PBE0-D3(BJ)//ωB97X-D3(BJ) run on the gas-phase dissociative electron attachment e⁻ + SnMe3(CH2Ph) → SnMe2(CH2Ph)⁻ + CH3 (remark: not checked against measurements) finished: thermochemical threshold energy at 0 K = 1.07 eV
HSE06 ΔSCF on r²SCAN+rVV10 geometries run on hydroxylated m-HfO₂(1̄11) with 2.3 terminal OH, 2.3 bridging OH and 2.3 H₂O per nm², surface O atom (bonded to H and 3 Hf; donating an H bond to O; 1.5 Å below the adsorbate-free surface's top heavy atom) beside reacted HCOOH (split into CHO2 (on Hf) and H (on O)), adsorbed at a surface density of 0.76 × 10¹⁴ per cm² (remark: its lab check passed, but had no case like this; other products may be lower) finished: core-level O 1s binding energy (from the vacuum level of the adsorbate-free surface, calibrated to one measured line) = 536.33 eV, core-level O 1s binding-energy shift (relative to the substrate's own line) = 1.61 eV
DD-PBE0 on r²SCAN geometries run on extra Co atom in FSG dielectric (SiOF) (7% F), mean of per-cell minimum-energy sites (remark: not checked against measurements; the glass is a bond-switching model; an electronic state is unsure) finished: transition level above valence band (+1/0) = 7.33 eV, transition level above valence band (0/-1) = 8.12 eV
RPBE//rev-vdW-DF2 run on reaction Co(iPr-dad)2(g) + 2 SiH2I2(g) → CoSi2(s) + 2 CH3CH(CH3)NCCHNC(CH3)CH3(g) + 4 H2(g) + 4 I(g), iPr-dad: 1,4-diisopropyl-1,4-diazabutadiene (remark: this method missed its lab check, putting depositions too far uphill) finished: electronic reaction energy = 7.77 eV, reaction free energy with each gas at 1 bar (200 °C) = 2.96 eV, reaction free energy with each gas at 1 bar (300 °C) = 2.07 eV, reaction free energy with each gas at 1 bar (400 °C) = 1.18 eV
harmonic transition-state theory on rev-vdW-DF2 run on Al–I bond cleavage (Al(Me-amd)I* → Al(Me-amd)* + I*) on the Al/Co termination of CoAl(110), Me-amd: N,N'-dimethylacetamidinate (remark: this method missed its lab check on barriers) finished: log10 of the backward rate constant in s⁻¹ (300 °C, per site at unit coverages) = 10.4
rev-vdW-DF2 run on CH₃CH₂C(O)CHCHCHCH adsorbed on the Ir (111) facet finished: net Bader charge on the adsorbate = -0.49 e, work function change on adsorption (one adsorbate per 1.03 nm²) = -1.34 eV, highest harmonic wavenumber of the adsorbate = 3032 cm-1
ωB97M-V/SMD//B3LYP-D4 run on F⁻-induced scission of the Al–O bond of Al(OH)₂(H₂O)-OSi(OH)₃ (a model cluster for Al silicate) in water, 3 extra explicit H2O, [etchant] = 1 M, incoming ligand coordinates to the metal first (remark: this method missed its lab check; includes the metal's uptake of water; the metal may hold too few waters; forms with a further bridge, which can be much lower, were left out) finished: electronic energy of the reactant complex relative to the separated reactants = -103.4 kJ/mol, electronic energy of the first transition state relative to the separated reactants (Al-F forms) = -69.3 kJ/mol, electronic energy of the first intermediate relative to the separated reactants (with the bond whole and a new group other than water on the metal) = -137.5 kJ/mol, electronic energy of the second transition state relative to the separated reactants (2 H transfers) = -70.7 kJ/mol, electronic energy of the second intermediate relative to the separated reactants (with the bond whole and a new group other than water on the metal) = -98.0 kJ/mol, electronic energy of the third transition state relative to the separated reactants (Al-O breaks) = -93.5 kJ/mol
r²SCAN+rVV10 run on amorphous SiO2 of ordinary density, built by bond switching, one CO molecule (remark: not checked against measurements; the glass is a bond-switching model) finished: barrier to permeation (highest point of the easiest path through the glass, relative to the free gas, median over 5 cells) = 0.62 eV, barrier to permeation with zero-point energy (highest point of the easiest path through the glass, relative to the free gas, median over 5 cells) = 0.68 eV, barrier to diffusion (highest point of the easiest path through the glass, relative to the lowest site, median over 5 cells) = 0.95 eV, barrier to diffusion with zero-point energy (highest point of the easiest path through the glass, relative to the lowest site, median over 5 cells) = 0.97 eV